Simulation summary

Nb4CoRh5 (#2)
functional: r2SCAN
plasma energy ħω_p: 2.89 eV
r.m.s. Fermi speed: 2.61 ×10⁵ m/s
product of electrical resistivity ρ and carrier mean free path λ: 17.2 ×10⁻¹⁶ Ω m²
minimum plasma frequency: 2.32 eV
max. plasma freq.: 3.64 eV
resistivity × MFP along the best axis: 11.4 ×10⁻¹⁶ Ω m²

InBS2 (R-3m)
functional: r2SCAN
conduction-band effective mass: 0.83 mₑ

G-phase Nb6Co16Ge7
functional: r2SCAN
mean Bader basin volume V_Bader of Nb: 15.0 Å^3
mean Bader basin volume V_Bader of Co: 11.5 Å^3
mean Bader basin volume V_Bader of Ge: 13.2 Å^3

K3VO3S (#11)
functional: r2SCAN with spin–orbit coupling
valence-band spin splitting Δv: 0.00 meV
k-linear spin-splitting coefficient of the valence band: 0.00 eV Å
spin splitting of the conduction band: 0.00 meV
conduction band spin splitting parameter αc: 0.00 eV Å

Hf (Im-3m)
functional: r2SCAN
colour parameter L*: 67
CIELAB a* (+ red, − green): 13
b* coordinate in CIELAB colour space: 9
colour coordinate C* (CIELAB): 16

SrCa2LaRh (#123)
functional: r2SCAN
minimum lanthanum–rhodium bond distance d_min: 2.73 Å
minimum calcium–rhodium bond distance d_min: 2.91 Å
minimum strontium–calcium bond distance d_min: 3.99 Å

Ba2Ag4Sb3As (#115)
functional: r2SCAN+rVV10
mean Bader basin volume V_Bader of Ba: 27.3 Å^3
mean Bader basin volume V_Bader of Ag: 22.0 Å^3
mean Bader basin volume V_Bader of Sb: 30.2 Å^3
mean Bader basin volume V_Bader of As: 25.7 Å^3

ZrNiAs (#187)
functional: r2SCAN
average interband dielectric loss factor ε″ over the 800–2500 nm band: 14